At the RPBE//rev-vdW-DF2 level, the reaction HCOOH* → CHOH* + O* on Ru(0001) precovered with 5.9 CO per nm² (1.02 nm² cell) shows a coverage-induced shift of the transition-state energy from its clean-surface value, both relative to the gas phase of 0.54 eV.